First-principles data

According to ωB97M-V/SMD//B3LYP-D4 with no outer waters, aqueous-phase [La(C2HO4)(H2O)7]2+ (capped square antiprismatic, singlet, ligand bound by 2 carboxyl O, protonated at carboxyl O; ligand, in any protonation state: oxalate) has a La partial atomic charge (IAO) of 1.72 e, an oxalate ligand IAO charge of -0.68 e, a mean IAO partial charge on the H₂O ligands of 0.14 e and a partial charge on the most positive H atom from intrinsic atomic orbital analysis of 0.438 e.